hexagonal TiSiC₂ (No. 186) | PET-OMat-S+D3(BJ) (machine-learned potential) (remark: without LO-TO splitting) | top zone-centre optical mode: 801 cm^-1
BaSrZr2O6 (I-42m) | rigid-ion Morse (force field) (remark: without LO-TO splitting) | top zone-centre optical mode: 943 cm^-1
orthorhombic WPtPd (No. 44) | MACE-MPA-0 (machine-learned potential) (remark: without LO-TO splitting) | top zone-centre optical mode: 186 cm^-1
monoclinic IrCoSi₂ (No. 4) | SevenNet-l3i5 (machine-learned potential) (remark: without LO-TO splitting) | top zone-centre optical mode: 365 cm^-1
rhombohedral FeCo₂Ni₄ (No. 166) | EAM (force field) (remark: without LO-TO splitting) | top zone-centre optical mode: 310 cm^-1
monoclinic ordered Ta₀.₅Nb₀.₅P₂ (No. 8) | PET-MAD-S 1.6 (machine-learned potential) (remark: without LO-TO splitting) | top zone-centre optical mode: 399 cm^-1
monoclinic GeBiTe₂ (No. 10) | GGA-PBEsol (remark: without LO-TO splitting) | top zone-centre optical mode: 121 cm^-1
monoclinic Sn₃S₂Se₄ (No. 8) | PET-OMat-S+D3(BJ) (machine-learned potential) (remark: without LO-TO splitting) | top zone-centre optical mode: 295 cm^-1
orthorhombic ordered Sn₀.₅Si₀.₅O₂ (No. 20) | MACE-MPA-0+D3(BJ) (machine-learned potential) (remark: without LO-TO splitting) | top zone-centre optical mode: 979 cm^-1
NbWO4 (Cmmm) | PET-OMAD-S (machine-learned potential) (remark: without LO-TO splitting) | top zone-centre optical mode: 702 cm^-1
rhombohedral MgHgZn₃S₅ (No. 160) | GGA-PBEsol (remark: without LO-TO splitting) | top zone-centre optical mode: 389 cm^-1
trigonal InAuNiSn (No. 156) | GGA-PBEsol (remark: without LO-TO splitting) | top zone-centre optical mode: 230 cm^-1